Simulation summary

- B2 YIr: SevenNet-0 (machine-learned potential) longitudinal speed of sound in a polycrystal 3.788 km/s, transverse speed of sound in a polycrystal 1.615 km/s, elastic Debye temperature 199.2 K